| compound | system | method | remark | result |
|---|---|---|---|---|
| amorphous InGaZnO4 of low density (5.53 g/cm³) | O atom (neighbours Ga at 1.85 Å (which has 4 O), Zn at 1.89 Å (4 O), In at 2.10 Å (5 O)), defect-free, quenched sample 3, 1 eV broadening, energy scale calibrated to ZnO's measured peak | LAK with a full core hole on r²SCAN geometries | not checked against measurements; a learned potential made the glass | maximum cross section σ_max of the sole O K-edge absorption peak 1.03 Mb |
| transition state of the gas-phase reaction Si(CH3)3(NHSi(CH3)3) + cyclo[NHSiH2NHSiH2] → Si(CH3)3(NHSiH2NHSiH2NHSi(CH3)3) | singlet path; second reactant: a molecular model of a silazane ring of two Si; surface modeled: silicon nitride | ωB97X-D3(BJ) | - | Si-N distance (shorter breaking bond) 2.03 Å; Si-N Mayer bond order (shorter breaking bond) 0.59; Si-N distance (longer breaking bond) 2.33 Å; Si-N Mayer bond order (longer breaking bond) 0.32; Si-N distance (shorter forming bond) 1.81 Å; Si-N Mayer bond order (shorter forming bond) 0.81 |
| N on Se's site in free-standing monolayer GeSe (puckered) | - | r²SCAN+rVV10 | a lower bound, as the guest's own compounds aren't counted; not checked against measurements | E_form of the neutral defect, Ge-rich, N reference: N₂ gas 1.59 eV; E_form of the neutral defect, Se-rich, N reference: N₂ gas 1.76 eV |
| a Ga dangling bond (backed by three N) near the interface of Al2O3 on Al0.25Ga0.75N(0001) | 0.9 Å into the Al0.25Ga0.75N from interface 1, the Ga face, (0001), of Al0.25Ga0.75N against Al2O3, total charge 0, reaction: Ga• + HCl → Ga-Cl + H | RPBE | one path at one site in one model; the released atom ends up bonded, not free; not checked against measurements | initial-state energy on the reaction path, measured from the bare neutral dangling bond and isolated HCl 3.07 eV; apparent activation energy relative to the separated neutral dangling bond and gas-phase HCl 3.13 eV; relative energy of the final state (zero: separated neutral dangling bond and HCl gas molecule) 2.74 eV; reaction energy from isolated reactants to isolated products 2.47 eV |
| ferroelectric Pca2_1 Hf₀.₅Zr₀.₅O₂(001) film sandwiched between Mo(110) electrodes under short-circuit conditions | 8 cation planes thick, ordered alloy, bcc Mo strained to fit the film, abrupt single-domain model, polarization counted from cubic fluorite, with 1/6 O removed for each outermost cation at its top interface, polarized away from the top interface | PBEsol on r²SCAN+rVV10 geometries | not checked against measurements; includes any change in the interface's reconstruction | uncorrected energy cost of removing oxygen from the stoichiometric interface, with O₂ at 0 K as reference 4.22 eV per O removed |
| Si(OH)₃-NH₂ + H₃O⁺ acid hydrolysis reaction in water (Si–N cleavage, silicon nitride cluster model) | 4 added explicit waters, c(etchant) = 1 mol/L, along the associative path | r²SCAN-D4/SMD//B3LYP-D4 | this method missed its lab check; in ωB97M-V/SMD it lies below a neighboring minimum, so is no barrier from that side | ΔG of TS2 vs. separated reactants (H transfer, 25 °C) -20.1 kJ/mol |
| electron-attachment-induced cleavage of vapor-phase RuOCl₃ into neutral RuOCl₂ and the atomic chlorine anion | - | B2GP-PLYP-D3(BJ)//ωB97X-D3(BJ) | not checked against measurements; a ground state's spin is unsure | thermodynamic threshold energy at 0 K -1.21 eV |
| silicon dangling bond with three silicon back bonds near the interface of HfO₂ on SiO₂/Si(001) | 0.6 Å into the Si from interface 4, the lower (001) face of Si against SiO2, total charge 0, reaction: Si-H + H2O → Si-OH + H2 | RPBE | one path at one site in one model; an end point may not be fully relaxed; the path dips below its start; not checked against measurements | IS energy vs. isolated neutral passivated site + H₂O(g) 0.90 eV |